First-principles data

m-HfO₂, point defect Fe_{Hf}, N↑ − N↓ equivalent to 5 μB at q = +1 and 4 μB at q = 0 by DD-r2SCAN (remark: the spin is unsure; a lower electronic state was found; the host also self-traps holes; from an extrapolated curve; such barriers missed their lab check, and real ones can be far lower) → ΔE_b for hole capture, q = 0 (classical, from potential energy curves along the configuration coordinate) 0.00 eV, hole capture barrier from Marcus theory (initial charge state 0) 0.01 eV
Si, As_{Si}-Cᵢ complex, total magnetic moment 0 μB for q = +1 and 1 μB for q = 0, metastable configuration at q = 0 by HISS (remark: from an extrapolated curve; such barriers missed their lab check, and real ones can be far lower) → ΔE_b for hole capture, q = 0 (classical, from potential energy curves along the configuration coordinate) 1.08 eV
4H-SiC, point defect Re_{Si}, quasi-cubic Si site, spin moment 1 μB in charge state +2 and 2 μB in charge state +1 by HSE06 (remark: such barriers missed their lab check, and real ones can be far lower) → ΔE_b for hole capture, q = +1 (classical, from potential energy curves along the configuration coordinate) 0.01 eV, hole capture barrier from Marcus theory (initial charge state +1) 0.01 eV
GaN, point defect Pd_{Ga}, N↑ − N↓ equivalent to 2 μB at q = -1 and 1 μB at q = -2 by HISS (remark: such barriers missed their lab check, and real ones can be far lower) → height of the crossing point above the initial-state minimum in the configuration coordinate diagram, electron capture at q = -1 0.01 eV, Marcus barrier height for electron trapping at the defect with charge -1 0.01 eV